Crystal, Space group, Case, Method, Remark, Surface energy [J/m2]
Au2CuSn3, R-3c, "(11-20) surface, 11.1 Å film", r²SCAN+SOC, doubtful: it includes the strain energy of another functional's geometry, 0.72